Simulation summary

Q: What does r2SCAN molecular dynamics give for the recoil ejection of Si2HF3 from the surface of (111)-oriented Si slab with one Si-H bond per top atom, to which 2.6 HF per nm² is then added (surface-normal impulse toward the vacuum on all of Si2HF3, linked to the slab by 2 Si–Si bonds, its Si located 2.96 Å below the uppermost atom, 1.15 nm² cell at 0 K) (remark: not checked against measurements)?
A: The estimated kinetic energy of outward center-of-mass motion of escaped Si2HF3 for a recoil of 17.82 eV is 10.25 eV.